DFT results

With HSE06, we obtain for GdSI (Pmmn) a computed minimum vertical gap between the valence and conduction bands of 3.58 eV.
Calculations on Al₃Sb₃Si₄ (P3, No. 143) with r2SCAN+rVV10 yield a computed minimum vertical gap between the valence and conduction bands of 0.39 eV.
With r2SCAN+rVV10, we obtain for Pb₃Se₄ (P2, No. 3) a computed minimum vertical gap between the valence and conduction bands of 0.69 eV.
Calculations on Lu2MgTaO5N (Pc) with r2SCANh yield a computed minimum vertical gap between the valence and conduction bands of 5.11 eV, a bandgap calculated with spin–orbit coupling (SOC) of 4.92 eV, a ρ of 9.36 g/cc and an energy relative to competing phases of 58 meV/atom.
With HSE06, we obtain for LaMoN3 (C2/c) a computed minimum vertical gap between the valence and conduction bands of 3.11 eV.
With r2SCANh, we obtain for MoN₃Y (Cc, No. 9) a computed minimum vertical gap between the valence and conduction bands of 3.11 eV, a ρ of 3.87 g/cc and an energy relative to competing phases of 160 meV/atom.
Calculations on BCo₂PSe₆ (P2₁/m, No. 11) with r2SCAN+rVV10 yield a computed minimum vertical gap between the valence and conduction bands of 0.98 eV.
With r2SCANh, we obtain for Ba8Se5S2 (I4/mmm) a computed minimum vertical gap between the valence and conduction bands of 0.64 eV, a ρ of 4.53 g/cc and an energy relative to competing phases of 34 meV/atom.
With r²SCAN, we obtain for MgInN (R-3m) a computed minimum vertical gap between the valence and conduction bands of 1.09 eV.
With r2SCAN+U, we obtain for Fe₂LaO₆Sb (Cmc2₁, No. 36) a computed minimum vertical gap between the valence and conduction bands of 2.32 eV.
Calculations on Au₅O₄V (I4̄, No. 82) with r2SCAN+U yield a computed minimum vertical gap between the valence and conduction bands of 0.76 eV.
With r2SCAN+U+rVV10, we obtain for Fe₂O₃·5H₂O (C2, No. 5) a computed minimum vertical gap between the valence and conduction bands of 3.50 eV.
With r²SCAN, we obtain for Al₂B₂N₄OZn (P2₁, No. 4) a computed minimum vertical gap between the valence and conduction bands of 2.96 eV.
With r2SCAN+rVV10, we obtain for Sn3S5 (C2/m) a computed minimum vertical gap between the valence and conduction bands of 1.60 eV.
Calculations on MgSnSb2 (I-42d) with HSE06 yield a computed minimum vertical gap between the valence and conduction bands of 1.03 eV.
Calculations on CoCsFeO₄ (Cm, No. 8) with HSE06 yield a computed minimum vertical gap between the valence and conduction bands of 2.90 eV, a ρ of 3.72 g/cc and an energy relative to competing phases of 53 meV/atom.
With HSE06, we obtain for B₂MgO₄ (I4̄, No. 82) a computed minimum vertical gap between the valence and conduction bands of 8.87 eV.
Calculations on Bi2GeS5 (P-1) with r2SCAN+rVV10 yield a computed minimum vertical gap between the valence and conduction bands of 1.65 eV.
Calculations on CsGe₂K₂NaSi₂ (Pnma, No. 62) with HSE06 yield a computed minimum vertical gap between the valence and conduction bands of 1.94 eV and a bandgap calculated with spin–orbit coupling (SOC) of 1.92 eV.
Calculations on BeO₆V₂ (P4₃2₁2, No. 96) with HSE06 yield a computed minimum vertical gap between the valence and conduction bands of 4.30 eV, a ρ of 2.43 g/cc and an energy relative to competing phases of -30 meV/atom.
Calculations on Cu₃O₅Sn (P1, No. 1) with HSE06+D3 yield a computed minimum vertical gap between the valence and conduction bands of 3.35 eV and a ρ of 6.53 g/cc.
Calculations on Be₄LiP₃ (R3̄m, No. 166) with HSE06 yield a computed minimum vertical gap between the valence and conduction bands of 2.74 eV.
With HSE06, we obtain for AcBiO₆Th (Imm2, No. 44) a computed minimum vertical gap between the valence and conduction bands of 0.86 eV.
Calculations on Li₂NiO₁₂P₄ (Pnma, No. 62) with HSE06 yield a computed minimum vertical gap between the valence and conduction bands of 5.82 eV, a ρ of 2.94 g/cc and an energy relative to competing phases of 16 meV/atom.